Calculated properties

Formula & Symmetry & Case & Method & Total magnetic moment per atom [μ_B/atom] \\
\hline
Na$_{2}$InNiF$_{8}$ & P2/m & - & r2SCAN+rVV10 & 0.08 \\
RuAgF6 & R-3 & - & LDA & 0.38 \\
Sc$_{2}$FeCo$_{3}$ & R$\bar{3}$m & -0.8% isotropic strain within the (0001) plane & LDA & 0.32 \\
ScRhCoGe & F$\bar{4}$3m & under 15 GPa pressure & LAK & 0.25 \\